Simulation summary

We ran HSE06 on a C vacancy with added H near the interface of nitrided SiO2 on the polar faces of 4H-SiC (3.8 Å inside 4H-SiC at interface 1 with nitrided SiO2 (Si face, (0001))) (remark: one site in one model; the passivant doesn't stay bonded at the defect; the defect moves or rebonds away from this site; this method missed its lab check) and found that its isotropic Si-29 hyperfine coupling constant of the atom with the largest spin density, charge state -2 is -893.7 MHz.